[DFT (r2SCAN)] the (111)[1-10] symmetric tilt grain boundary in θ-CuAl2 (remark: not checked against measurements; a lower structure may exist): ideal work of separation = 2.24 J m-2
[DFT (PBEsol)] interface between two C11b MoSi2(110) slabs with an interlayer of 7.1 F atoms per nm², lower layer first, close-packed rows parallel (remark: the same calculation in r2SCAN missed its lab check; an idealized interface; the parted faces rebuild; a lower structure may exist): smallest work of separation among the possible fracture planes = 2.38 J m-2
[DFT (PBEsol)] Σ = 17 [001](410) symmetrical tilt boundary in NaCl-type TaC (remark: not checked against measurements): ideal work of separation = 2.06 J m-2
[DFT (r2SCAN)] asymmetric Σ3 (44-5)/(-2-27) tilt boundary about [1-10] in face-centred cubic aluminum (remark: not checked against measurements): ideal work of separation = 1.59 J m-2